Simulation summary

## VO$_{3}$ (C2/m, #12)
r2SCAN+rVV10//rev-vdW-DF2 results
remark: not checked against measurements; has imaginary modes; open d shells are described poorly without a U
Δ$_{f}$H at T = 298 K, harmonic, referenced to V(s) + O$_{2}$(g) at p(O$_{2}$) = 1 bar: -2.137 eV per atom